DFT results

Task: estimate the r²SCAN+rVV10 result for a tin adatom on gold (111) (remark: this method missed its lab check on metal adatoms).
Answer: adsorption energy from the free atom (negative if bound) -3.738 eV

Q: What does RPBE give for a single nickel adatom on copper (100) subjected to 3% in-plane biaxial compression (remark: the same calculation in r2SCAN+rVV10 missed its lab check on metal adatoms)?
A: The adsorption energy from the free atom (negative if bound) is -2.954 eV.

Q: What does RPBE give for one germanium atom adsorbed on the bare (001) face of β-phase Mo$_2$N (remark: not checked against measurements)?
A: The adsorption energy from the free atom (negative if bound) is -4.244 eV.

Task: estimate the rev-vdW-DF2 result for an isolated Ir adatom on monolayer WS$_2$ under 3% biaxial tensile strain (remark: the same calculation in r2SCAN+rVV10 missed its lab check on metal adatoms).
Answer: adsorption energy from the free atom (negative if bound) -3.258 eV

Q: What does r²SCAN+rVV10 give for a single Mo atom adsorbed on the Ir(111) surface at 1/4 ML C coverage (remark: this method missed its lab check on metal adatoms; the added element's arrangement is assumed)?
A: The adsorption energy from the free atom (negative if bound) is -6.745 eV.

Q: What does rev-vdW-DF2 give for the Ta adatom on single-layer 1T-HfS$_2$ (remark: the same calculation in r2SCAN+rVV10 missed its lab check on metal adatoms)?
A: The adsorption energy from the free atom (negative if bound) is -5.473 eV.

Task: estimate the RPBE result for a bismuth adatom on platinum (111) (remark: the same calculation in r2SCAN+rVV10 missed its lab check on metal adatoms).
Answer: adsorption energy from the free atom (negative if bound) -3.848 eV

Q: What does rev-vdW-DF2 give for an isolated Pb atom on H–Si(111) with one H bonded to every outermost Si atom (remark: the same calculation in r2SCAN+rVV10 missed its lab check on metal adatoms; it has partly or wholly broken a bond of the surface)?
A: The adsorption energy from the free atom (negative if bound) is -1.387 eV.

Task: estimate the r²SCAN+rVV10 result for a single Ag adatom on θ-TaN(0001), with a full layer of NH in the places of the next N (remark: this method missed its lab check on metal adatoms; the program warned about an electronic state; the slab's magnetism may be an artefact; an idealized termination).
Answer: adsorption energy from the free atom (negative if bound) -0.624 eV

Q: What does PBEsol give for a rhenium adatom on aluminum (111) (remark: the same calculation in r2SCAN+rVV10 missed its lab check on metal adatoms; the adatom is metastable, as it's lower once it enters or rearranges the surface; functionals disagree on its spin)?
A: The adsorption energy from the free atom (negative if bound) is -5.088 eV.

Task: estimate the HSE06+D3(BJ)//r²SCAN+rVV10 result for an Au adatom on bare InP(110) (remark: the same calculation in r2SCAN+rVV10 missed its lab check on metal adatoms).
Answer: adsorption energy from the free atom (negative if bound) -2.362 eV

Q: What does PBEsol give for an isolated Au adatom on monolayer MoS$_2$ under 3% biaxial tensile strain (remark: the same calculation in r2SCAN+rVV10 missed its lab check on metal adatoms)?
A: The adsorption energy from the free atom (negative if bound) is -1.058 eV.